Calculated properties

MACE-MPA-0 (machine-learned potential) gives a Hf2PdAu3(1 1 0) slab in P4mm (7.4 Å slab) a surface formation energy of 1.2 J/m². HSE06 gives a CsTl2NbTe4(0 0 1) slab in I-42m (4.5 Å slab) a surface formation energy of 0.1 J/m². r2SCAN gives the (100) surface of LaNiSiN in P4/nmm (5.7 Å film) a surface formation energy of 1.7 J/m². HISS predicts that an ordered Ba0.2Sr0.8O(0 1 0) slab in C2/m (3.7 Å slab) (remark: doubtful: it includes the strain energy of another functional's geometry) has a surface formation energy of 0.9 J/m². r2SCAN predicts that a BaPdZnSb2(1 1 0) slab in P4/nmm (7.1 Å slab) (remark: doubtful: it includes the strain energy of another functional's geometry) has a surface formation energy of 0.6 J/m². PBEsol gives the (110) surface of Cs2SeCl6 in Fm-3m (3.6 Å film) a surface formation energy of 0.1 J/m². PBEsol predicts that a KBaBi(11-20) slab in P63/mmc (12.1 Å slab) has a surface formation energy of 0.4 J/m². HSE06 gives the (010) surface of Sc2CuGe2 in C2/m (4.0 Å film) (remark: doubtful: it includes the strain energy of another functional's geometry) a surface formation energy of 1.6 J/m². PET-OMat-S (machine-learned potential) gives a Mg2Y3Au2AgIn(1 1 0) slab in Amm2 (7.7 Å slab) a surface formation energy of 1.0 J/m². rev-vdW-DF2 predicts that a BaPtAl2(0 0 1) slab in Cmcm (11.0 Å slab) (remark: doubtful: it includes the strain energy of another functional's geometry) has a surface formation energy of 1.1 J/m². r2SCAN predicts that an Ir2RhAl8(0 0 1) slab in Immm (17.1 Å slab) has a surface formation energy of 1.8 J/m². MEAM (force field) predicts that a FeCo3Ni4(11-20) slab in R3m (3.7 Å slab) has a surface formation energy of 2.1 J/m². AM05 predicts that a Pt4Au5(1 1 0) slab in I4/mmm (18.1 Å slab) (remark: doubtful: it includes the strain energy of another functional's geometry) has a surface formation energy of 2.1 J/m². vdW-DF predicts that a La3Ag3In(0 0 1) slab in P-1 (14.6 Å slab) (remark: doubtful: it includes the strain energy of another functional's geometry) has a surface formation energy of 0.9 J/m². r2SCAN predicts that a CdInAsS(11-20) slab in R3m (6.3 Å slab) has a surface formation energy of 0.5 J/m². AM05 predicts that a Ni3AuZn2(1 1 0) slab in P4/mmm (7.9 Å slab) (remark: doubtful: it includes the strain energy of another functional's geometry) has a surface formation energy of 2.1 J/m². HSE06 gives the (110) surface of CuAu5Sn4 in I4 (5.9 Å film) (remark: doubtful: it includes the strain energy of another functional's geometry) a surface formation energy of 0.4 J/m². MACE-MPA-0 (machine-learned potential) gives a ScW(0 0 1) slab in P4/nmm (15.0 Å slab) a surface formation energy of 0.8 J/m². HISS predicts that an YGeS(1 0 0) slab in I4/mmm (7.5 Å slab) (remark: doubtful: it includes the strain energy of another functional's geometry) has a surface formation energy of 1.1 J/m². r2SCAN gives a Nb2WCrC2(1 1 0) slab in P4mm (6.7 Å slab) a surface formation energy of 2.3 J/m². r2SCAN predicts that an Ag13In2(1 1 0) slab in P-1 (7.8 Å slab) has a surface formation energy of 1.0 J/m². LDA gives a La6In2N(1 1 1) slab in Fm-3m (5.8 Å slab) (remark: doubtful: it includes the strain energy of another functional's geometry) a surface formation energy of 0.9 J/m². r²SCAN+D3(BJ)-ATM predicts that a ZrTiTe3(0 1 0) slab in P21/m (5.7 Å slab) has a surface formation energy of 0.8 J/m². r2SCAN gives the (11-20) surface of V4AuCuC2 in P-6m2 (5.8 Å film) a surface formation energy of 2.6 J/m².